First-principles data

According to PBEsol + Boltzmann transport with a constant mean free path, BaCd (Pm-3m, cubic) (r2SCAN-optimized geometry) (remark: not checked against measurements) has a transverse orbital magnetoresistance Δρ/ρ at Bλ = 100 T nm (averaged over three axes) of 0.41 %, a transverse orbital magnetoresistance Δρ/ρ at Bλ = 1000 T nm (averaged over three axes) of 25 %, a relative resistivity change from orbital motion in a longitudinal magnetic field, averaged over three axes at Bℓ = 100 T nm of 0.061 % and a relative resistivity change from orbital motion in a longitudinal magnetic field, averaged over three axes at Bℓ = 1000 T nm of 2.5 %.